Computed values

Within r²SCAN, tetragonal ScZr3Zn4 (P4/mmm, No. 123) is found to have a main component Vzz of the EFG tensor at Sc of -1.13 ×10²¹ V/m², a η of the EFG at Sc of 0.00, an absolute value of eQV_zz/h at the scandium nucleus of 6.00 MHz and a highest Sc NQR frequency of 1.28 MHz.

Within r²SCAN+rVV10, KSbBr6 (P42/m) is found to have a K 3p electron count per atom (filled states) of 6.0, a VBM-referenced center of mass of the occupied K 3p partial DOS of -11.73 eV, a Sb 5s electron count per atom (filled states) of 1.4, a VBM-referenced center of mass of the occupied Sb 5s partial DOS of -9.68 eV, a Sb 5p electron count per atom (filled states) of 2.4 and a Br 4p electron count per atom (filled states) of 5.3.

monoclinic HgRuF5 (C2/c, No. 15) was studied in r²SCAN+rVV10, where its ΔHf equals -1.74 eV per atom.

tetragonal La4Ge2Te (I-42d, No. 122) was studied in r²SCAN, where its C11 equals 91.5 GPa, its C12 equals 19.0 GPa, its C13 equals 27.7 GPa, its C33 equals 94.5 GPa, its C44 equals 24.4 GPa and its C66 equals 21.3 GPa.

Within r²SCAN, orthorhombic BaIn2Ga (Amm2, No. 38) is found to have a plasma frequency ωp of 3.64 eV, a root-mean-square Fermi velocity of 5.84 ×10⁵ m/s, a ρ0λ product of 23.6 ×10⁻¹⁶ Ω m², a plasma frequency along the direction where it is lowest of 3.25 eV, an ωp,max of 3.83 eV and a ρλ product along the best axis of 21.1 ×10⁻¹⁶ Ω m².

Within r²SCAN, orthorhombic Y3Pt4Ge4 (Immm, No. 71) is found to have an average Bader volume of Y of 14.7 Å^3, an average Bader volume of Pt of 22.0 Å^3 and an average Bader volume of Ge of 18.1 Å^3.

Within r²SCAN+rVV10, monoclinic C12H10Br2FeN2O6 (P2_1/c, No. 14) is found to have a Weiss constant θ of 4.7 K.

monoclinic LaAlSe3 (C2/m, No. 12) was studied in r²SCAN+rVV10, where its ΔHf equals -1.64 eV per atom.

monoclinic KNiGa2(PO4)3·2H2O (C2/c, No. 15) was studied in r²SCAN+U shifted to the HSE06 gap, where its n (λ = 589 nm, E nearly ⊥ ab) equals 1.59, its real part of the refractive index at 589 nm with the electric field 3° off the a axis equals 1.60 and its b-axis refractive index at 589 nm equals 1.62.

Within r²SCAN, CeMnH5 (Cmcm) is found to have a Mn–H nearest-neighbor distance of 1.62 Å and a Ce–H nearest-neighbor distance of 2.34 Å.

Within r²SCAN, rhombohedral Ba2Pt6InAs (R-3m, No. 166) is found to have an unscreened intraband plasma energy of 2.80 eV, a lowest unscreened intraband plasma energy over electric-field directions of 1.50 eV, a lowest plasmon energy of 10.82 eV, a solar absorptance αs (opaque) of 47 %, a light transmittance τv of a 10 nm layer of 28 % and a hyperbolic spectral bandwidth Δ(ħω) of 0.00 eV.

Within r²SCAN+rVV10, orthorhombic HfBi2 (Pnnm, No. 58) is found to have a mean atoms-in-molecules (AIM) charge on Hf of 1.34 e and a mean atoms-in-molecules (AIM) charge on Bi of -0.67 e.